Computed values

| crystal | space group | theory | calculated smallest direct gap [eV] |
|---|---|---|---|
| ZrSn3S8 | R-3m, #166 | HSE06@PBE | 1.600 |
| AlNO4 | I-4, #82 | HSE06@PBE | 8.678 |